crystal & case & method & remark & result \\
\hline
free-standing (010) slab of polar orthorhombic (Pca21) HfO2 with 6 cation layers & polar along c, each face carrying 1 HCl per 26 Å² surface cell & one-shot HSE06 on r²SCAN+rVV10 orbitals and geometries & this method missed its lab check; sensitive to the arrangement of H; the k-mesh can miss a band edge & average bulk-referenced IP of the two surfaces 9.28 eV \\
free-standing (011) slab of polar orthorhombic (Pca21) ZrO2 with 5 cation layers & polar axis along c, clean surfaces & HSE06 on r²SCAN+rVV10 geometries & this method missed its lab check; it may have no barrier to the lower form; only metastable; the k-mesh can miss a band edge & bulk-referenced IP on the positive side of the polarization 6.18 eV; IP (bulk VBM, P⁻ surface) 7.61 eV \\